crystal	method	breaking Al-F bond distance at the TS [angstrom]	abs(ν_imag) at the TS, rigid slab [1/cm]	net Bader charge of the adsorbate at the transition state [e]	change in forward activation energy on including zero-point energy [eV]
fluorine transfer from adsorbed Al(CH3CH(CH2)CH3)F to the Al-terminated Ni2Al3(10-11) surface leaving adsorbed Al(CH3CH(CH2)CH3)	rev-vdW-DF2	2.96	60	-1.05	-0.01